Computed values

We ran PBE on half-Heusler ScPdSb (F-43m, no. 216) ((110) plane strained biaxially by +2.25%, remaining dimensions unchanged) and found that its energy relative to the unstrained cell is 14.82 meV/atom and its mean in-plane stress, positive in tension is 4.534 GPa.

When cinnabar CdTe (keeping the HgTe lattice) is calculated with MS2, the calculated smallest direct gap is 0.545 eV. As measured, unstrained CdTe (zinc blende, F-43m) has a band gap of 1.5 eV.

We ran PBE+D3(BJ) on ScB5N6 (Amm2, no. 38) (keeping the AlB5N6 lattice) (remark: doubtful) and found that its hole mass (harmonic mean over directions) is 1.142 m_e.

We ran PBE on LuTaO4 (I41md) and found that its hole mass (harmonic mean over directions) is 2.831 m_e.

When HfTi3Si4 (Pm, no. 6) (-1% (001) biaxial strain) is calculated with MACE-MPA-0 (machine-learned potential), the volume is 15 Å³/atom.

We ran PBEsol on Ca2TiSiO6 (P4/mmm) (-0.5% uniaxial strain along [110]) and found that its lattice constant a is 3.740 Å, its lattice constant c is 7.345 Å, its density is 4.075 g/cm³, its mean distance to the nearest neighbour is 1.962 Å, its shortest distance from O to its first shell of neighbours is 1.719 Å and its longest distance from O to its first shell of neighbours is 1.870 Å.

We ran GFN1-xTB (tight binding) on ZrWSe5 (I4mm, no. 107) (pressure: 1.5 GPa) and found that its volume is 38 Å³/atom.

When tetragonal CuZr2 is calculated with LDA, the lowest optical phonon at the zone centre (negative if imaginary) is 136.6 cm⁻¹.

We ran PET-OMat-S (machine-learned potential) on SrCaHfTiO6 (F-43m, no. 216) and found that its volume is 13 Å³/atom.

When TiNiCuAl (P4mm, no. 99) is calculated with PBE, the volume is 13 Å³/atom.

We ran MACE-MPA-0 (machine-learned potential) on Al4NAs2Sb (R3m, no. 160) and found that its formation energy is -0.3 eV/atom.

We ran PBE+D3 on Mg2Cd3Sn3O8 (C2, no. 5) (remark: doubtful: it includes the strain energy of another functional's geometry) and found that its formation energy is -1.5 eV/atom.